Simulation summary

[B3LYP-D4/C-PCM] third intermediate in the aqueous oxidation of the Ge-Te bond of GeH2(OH)-TeGeH3 (a cluster model of GeTe) by H2O2, 3 further explicit waters, etchant at 1 mol/L, multistep oxidation; at this point: with the bond whole after the oxidant has split: r(Ge–Te_leaving) = 2.712 Å